Simulation summary

Ir2CrAl (P4/mmm) by r²SCAN → volume-normalised absorption cross-section of a small spherical particle in water over 400–700 nm 8.6 μm²/μm³, volume-normalised absorption cross-section of a small spherical particle in water over 700–1350 nm 4.3 μm²/μm³
Fe3GaGe2 (P6/mmm) by r²SCAN → volume-normalised absorption cross-section of a small spherical particle in water over 400–700 nm 13 μm²/μm³, volume-normalised absorption cross-section of a small spherical particle in water over 700–1350 nm 4.2 μm²/μm³
Ba4CaNb3O12 (Im-3m) by r²SCAN → volume-normalised absorption cross-section of a small spherical particle in water over 400–700 nm 0.43 μm²/μm³, volume-normalised absorption cross-section of a small spherical particle in water over 700–1350 nm 2.7 μm²/μm³
AgZnGa5 (C2/c) by r²SCAN → volume-normalised absorption cross-section of a small spherical particle in water over 400–700 nm 4.9 μm²/μm³, volume-normalised absorption cross-section of a small spherical particle in water over 700–1350 nm 1.4 μm²/μm³
Ba3Ga3Si2 (Cmcm) by r²SCAN → volume-normalised absorption cross-section of a small spherical particle in water over 400–700 nm 15 μm²/μm³, volume-normalised absorption cross-section of a small spherical particle in water over 700–1350 nm 6.0 μm²/μm³
Mg3Pd2Ga (Fd-3m) by r²SCAN → volume-normalised absorption cross-section of a small spherical particle in water over 400–700 nm 17 μm²/μm³, volume-normalised absorption cross-section of a small spherical particle in water over 700–1350 nm 5.4 μm²/μm³
Ca4Mg3Ir2 (C2/m) by r²SCAN → volume-normalised absorption cross-section of a small spherical particle in water over 400–700 nm 29 μm²/μm³, volume-normalised absorption cross-section of a small spherical particle in water over 700–1350 nm 6.7 μm²/μm³
BaCa2LaAu4 (R-3m) by r²SCAN → volume-normalised absorption cross-section of a small spherical particle in water over 400–700 nm 34 μm²/μm³, volume-normalised absorption cross-section of a small spherical particle in water over 700–1350 nm 6.9 μm²/μm³
NiRuIrPt (P4mm) by r²SCAN → volume-normalised absorption cross-section of a small spherical particle in water over 400–700 nm 7.7 μm²/μm³, volume-normalised absorption cross-section of a small spherical particle in water over 700–1350 nm 1.8 μm²/μm³
Ru4Ga3B2 (P4/mmm) by r²SCAN → volume-normalised absorption cross-section of a small spherical particle in water over 400–700 nm 12 μm²/μm³, volume-normalised absorption cross-section of a small spherical particle in water over 700–1350 nm 5.4 μm²/μm³
Sr8P5Se (I-4) by r2SCAN+rVV10 → volume-normalised absorption cross-section of a small spherical particle in water over 400–700 nm 3.5 μm²/μm³, volume-normalised absorption cross-section of a small spherical particle in water over 700–1350 nm 3.6 μm²/μm³
YCu3Au2 (P6/mmm) by r²SCAN → volume-normalised absorption cross-section of a small spherical particle in water over 400–700 nm 27 μm²/μm³, volume-normalised absorption cross-section of a small spherical particle in water over 700–1350 nm 4.5 μm²/μm³
Pd6Au2Bi (C2/m) by r²SCAN → volume-normalised absorption cross-section of a small spherical particle in water over 400–700 nm 17 μm²/μm³, volume-normalised absorption cross-section of a small spherical particle in water over 700–1350 nm 3.5 μm²/μm³
Ni4Au2Sn7 (C2/m) by r²SCAN → volume-normalised absorption cross-section of a small spherical particle in water over 400–700 nm 13 μm²/μm³, volume-normalised absorption cross-section of a small spherical particle in water over 700–1350 nm 4.5 μm²/μm³
Pd2Pt2SeS3 (P-4m2) by r²SCAN → volume-normalised absorption cross-section of a small spherical particle in water over 400–700 nm 9.2 μm²/μm³, volume-normalised absorption cross-section of a small spherical particle in water over 700–1350 nm 1.2 μm²/μm³
K2In3Cl8 (C2/m) by r2SCAN+rVV10 → volume-normalised absorption cross-section of a small spherical particle in water over 400–700 nm 1.7 μm²/μm³, volume-normalised absorption cross-section of a small spherical particle in water over 700–1350 nm 0.69 μm²/μm³